Sc3RuCoGa4 (P-6, #174); GGA-PBEsol; ΔHf -0.63 eV per atom
HfMnIr2Co2Ga2 (P-4m2, #115); PET-OMat-S (machine-learned potential); ΔHf -0.48 eV per atom